Computed values

## Zr₂Ti₂Si₃Ge (Pm, no. 6), -1.2% isotropic strain within the (100) plane
DFT-PBE results
density of states N(E) averaged over approximately EF ± 0.2 eV: 0.355 states/eV per atom
strain energy: 4.023 meV per atom
mean biaxial stress (tension positive): -3.177 GPa